{"compound": "ThZrTiO₆", "space_group": "Cm, no. 8", "system": "(010) surface, 3.9 Å thin film", "method": "HISS", "remark": "doubtful: it includes the strain energy of another functional's geometry", "surface energy per unit area [J m-2]": 0.94}